Q: What does r²SCAN with a full core hole give for a hydroxyl's O at interstitial H (charge +1) in amorphous InGaZnO4 of low density (5.24 g/cm³) (remark: such values missed their lab check; a learned potential made the glass; some sites aren't minima in HSE06; some sites include a lasting rearrangement of the glass)?
A: The O K-edge absorption onset shift relative to the same atom without the defect, maximum over 16 sites is 2.48 eV, the standard deviation (1σ) of the O K-edge absorption onset shift over 16 sites is 0.28 eV, the O K-edge onset shift relative to the same atom without the defect, averaged over the 3 sites bonded to 1 Ga and 1 Zn is 1.65 eV, the O K-edge onset shift relative to the same atom without the defect, averaged over the 3 sites bonded to 2 In and 1 Zn is 2.20 eV, the O K-edge onset shift relative to the same atom without the defect, averaged over the 3 sites bonded to 1 In and 1 Ga is 1.96 eV and the O K-edge onset shift relative to the same atom without the defect, averaged over the 3 sites bonded to 1 In and 2 Zn is 2.20 eV.